Simulation summary

PBE0 run on La2AlGaO6 in R-3 (remark: doubtful: it includes the strain energy of another functional's geometry) finished: LaAlO3–LaGaO3 mixing energy (R-3c endmembers as reference) = 3.604 meV atom⁻¹